First-principles data

optB86b-vdW+SOC gives cubic Au3Cr (Pm-3m) (-2% equibiaxial strain in (001)) a density of states N(E) averaged over approximately EF ± 0.2 eV of 0.452 states/eV per atom, a max. atomic spin moment ms of 3.663 Bohr magnetons and a magnitude of the largest atomic orbital magnetic moment of 0.032 Bohr magnetons.
hybrid DFT (HSE06) gives WTiTe4 (Cmm2) a density of states N(E) averaged over approximately EF ± 0.2 eV of 0.276 states/eV per atom.
DFT (PBEsol) gives hexagonal Ni7W (P-6m2) (remark: doubtful: the average over energy may be far from the value at the Fermi level itself, and can even change the other way) a density of states N(E) averaged over approximately EF ± 0.2 eV of 0.996 states/eV per atom.
DFT-LDA predicts that tetragonal Nb2Se (P4/nmm) (+2% biaxial (001) strain at constant perpendicular cell length) has a density of states N(E) averaged over approximately EF ± 0.2 eV of 0.628 states/eV per atom.
optPBE-vdW gives AuAg (P21/m) a density of states N(E) averaged over approximately EF ± 0.2 eV of 0.259 states/eV per atom.
PBEsol+SOC gives cubic SnMn3 (Pm-3n) (remark: not the ground state) a density of states N(E) averaged over approximately EF ± 0.2 eV of 0.900 states/eV per atom, a max. atomic spin moment ms of 3.386 Bohr magnetons and a magnitude of the largest atomic orbital magnetic moment of 0.012 Bohr magnetons. Experimentally, SnMn3 (phase not stated) has an ordered moment of 3 μB (for Mn, approximate, non-collinear 120 degree order).
DFT (r2SCAN) gives Pt5Ge (C2/m) a density of states N(E) averaged over approximately EF ± 0.2 eV of 0.632 states/eV per atom.
DFT (PBEsol) predicts that BaRhIrSn2 (I-4m2) (-1.2% biaxial strain in the (100) plane) has a density of states N(E) averaged over approximately EF ± 0.2 eV of 0.435 states/eV per atom, an energy relative to the unstrained structure of 2.569 meV/atom and an average in-plane stress (tensile positive) of -1.507 GPa.